Computed values

Ta₃Zn [Pm-3n], fixed Ta₃Au cell by LDA (VWN) (remark: doubtful) -> mean density of states in a window of roughly ±0.2 eV centred on EF 1.367 states/eV per atom
MnIr₃Al₂ [P-3m1], at 20 GPa by DFT-r2SCAN -> mean density of states in a window of roughly ±0.2 eV centred on EF 0.319 states/eV per atom, spin polarization around the Fermi energy 71.69 %, largest single-site spin moment (m_max) 3.533 Bohr magnetons